First-principles data

Compound & Space group & Case & Functional & Remark & Energy relative to the R-3m (form 1) structure [meV/atom] \\
\hline
cubic C & Fd-3m, No. 227 & - & LCBOP (force field) & doubtful: it includes the strain energy of another functional's geometry & 24.78 \\
rhombohedral PbBr2 & R-3m, No. 166 & initially R-3m, polymorph 2 & LDA (VWN) & doubtful: it includes the strain energy of another functional's geometry & -0.560 \\